Calculated properties

hybrid DFT (HSE06) predicts that Al on Si's site next to N on Si's site in diamond cubic Si in Fd-3m (charge -1, spin 1/2, about Cs symmetry, nucleus: Si with 4 Si at 2.35 to 2.36 Å, 3.75 Å from the atom with the most spin, mean of 2 alike) has a site spin magnetisation (Voronoi-cell integration) of 0.036 electrons, a local s-channel spin population (PAW-sphere projection) of 0.004 electrons, an atomic p spin population ρp (PAW sphere) of 0.010 electrons and a Nd↑ − Nd↓ in the atom's PAW sphere of 0.002 electrons.